r2SCAN+rVV10 run on PtPd3Rb2Se6 (space group P-3m1, #164) finished: formation enthalpy = -0.71 eV atom⁻¹
HSE06 run on Tl2SiF6 (space group P-3m1, #164) finished: calculated energy band gap = 6.27 eV
r2SCAN+U run on Mg2VO3 (space group P-3m1) finished: incompressibility = 172 GPa
AMSET without the carriers' screening of phonons (r2SCAN's bands fitted to HSE06's, with spin-orbit coupling) run on ordered CdSe1.5S0.5 (space group P21, #4), temperature: 600, bands: hse06, carriers: holes, doping: 19 finished: μh (AMSET, 600 K) = 17 cm²/Vs, hole mobility μh at 600 K along the second-highest-mobility axis (AMSET) = 17 cm²/Vs, Fröhlich scattering fraction for holes in the impurity-free crystal at 600 K = 98 %, polar optical phonon scattering rate of holes in the pure crystal at 600 K = 186.4 per ps, hole mobility at p = 10¹⁹ cm⁻³ and 600 K (AMSET) = 16 cm²/Vs, AMSET-predicted p-type electrical conductivity at a carrier density of 10¹⁹ cm⁻³ and T = 600 K = 26 S/cm
r2SCAN run on GaSiPN4 (space group R-3, #148) finished: modulus of rigidity (G) = 112 GPa, Young's modulus of elasticity = 290 GPa
HSE06 run on Ta2CaSi4O14 (space group Pmc21, #26) finished: calculated energy band gap = 5.58 eV
r2SCAN run on Al3Be4Ag2NaO10 (space group R-3m, #166) finished: formation enthalpy = -2.60 eV atom⁻¹
r2SCAN run on BiSr2Cs2AsO6 (space group P21, #4) finished: density = 4.88 g/cm³, formation energy ΔEcp relative to the most competing phases = 100 meV atom⁻¹, cohesive energy of the solid = 4.29 eV atom⁻¹